Calculated properties

* HfZr2CrC4 (space group P1), P1-ordered: DFT (PBEsol) density of states N(E) averaged over approximately E_F ± 0.4 eV 0.366 states/eV per atom, spin polarization near the Fermi level 24.56 %, maximum atom-resolved spin moment 1.280 μB, total energy with respect to the C2/m-ordered phase 36.19 meV/atom
* Ba4SbTe2Cl (space group I4/mmm): SG4 K_0 28 GPa